Task: estimate the r²SCAN result for Er2Rh12Ge7 [P-6].
Answer: formation energy -0.75 eV/atom

Q: What does r²SCAN give for rhombohedral Cd4ZnSe5 [R3m]?
A: The shear modulus is 17 GPa and the Young's modulus is 45 GPa.

Q: What does Boltzmann equation in r²SCAN+rVV10 give for Ge3SbTe6 [P21/m]?
A: The mean width of the phonons, as a share of their frequency, at 300 K by the Boltzmann equation in r2SCAN is 8.88 %.

Q: What does r²SCAN give for orthorhombic Fe2NiB (010) [Pnma]?
A: The work function is 3.77 eV.

Task: estimate the r²SCAN+rVV10 result for rhombohedral Hg3In4S (01-18) [R-3m].
Answer: work function 3.97 eV

Task: estimate the r²SCAN, at 300 K with vibrations result for orthorhombic Y4Ir3Ge [Pmm2].
Answer: volume at 300 K with vibrations by r2SCAN 22.10 Å³ per atom

Task: estimate the r²SCAN result for tetragonal CaZr2Ir2 (001) [I4/mmm].
Answer: surface energy 1.24 J/m2

Q: What does PBEsol, with the gap widened to HSE06's give for Si2S3 [Pnma]?
A: The electronic permittivity with the gap widened to HSE06's is 7.3 and the static permittivity with the gap widened to HSE06's is 11.1.

Task: estimate the anisotropic Eliashberg theory in r²SCAN result for cubic Ti4Co7Si6 [Im-3m].
Answer: superconducting temperature by anisotropic Eliashberg theory in r2SCAN, with any correction for spin-orbit coupling 0.0 K

Q: What does r²SCAN give for tetragonal Zn2GeS4 [I-4] (temperature: 300)?
A: The lattice thermal conductivity in its best direction at 300 K by the Boltzmann equation in r2SCAN is 11.55 W/(m K), the mean lattice thermal conductivity with one isotope of each element at 300 K by the Boltzmann equation in r2SCAN is 11.64 W/(m K), the share of the heat-carrying phonons' scattering that is by four-phonon collisions at 300 K by the Boltzmann equation in r2SCAN is 6.6 %, the free path beyond which half of the heat is carried at 300 K by the Boltzmann equation in r2SCAN is 144.6 nm, the lattice thermal conductivity along a at 300 K by the Boltzmann equation in r2SCAN is 11.55 W/(m K) and the lattice thermal conductivity along b at 300 K by the Boltzmann equation in r2SCAN is 11.55 W/(m K).

Task: estimate the r²SCAN result for Ca5Rh2 [C2/c].
Answer: formation energy -0.33 eV/atom

Q: What does r²SCAN+D4 give for dehydroxylated pyrophyllite (Al2Si4O11) [P-1]?
A: The density is 2.61 g/cm³ and the energy above competing phases is 52 meV/atom.

Q: What does r²SCAN give for the (105) surface of CaCo2Si2 [I4/mmm] (no spin)?
A: The work function is 3.26 eV.

Task: estimate the r²SCAN result for hexagonal ScNbGaC [P-6m2].
Answer: product of λ and the phonons' mean square energy in r2SCAN 354 meV² and logarithmic mean energy of the phonons that couple 16.9 meV

Task: estimate the r²SCAN result for ScPtZn [Cmcm].
Answer: plasma energy in r2SCAN 4.96 eV, resistivity at 300 K of a square wire 8 nm wide in r2SCAN 18.1 μΩ cm, phonon-limited resistivity at 77 K by Ziman's formula in r2SCAN 2.45 μΩ cm, Drude lifetime of the electrons at 300 K in r2SCAN 13.7 fs, rise of the phonon-limited resistivity with temperature at 300 K 0.359 % per K and ratio of the highest to the lowest resistivity by direction in r2SCAN 2.62

Q: What does r²SCAN+rVV10 give for Hf4CO [P21/c]?
A: The shear modulus is 111 GPa and the Young's modulus is 278 GPa.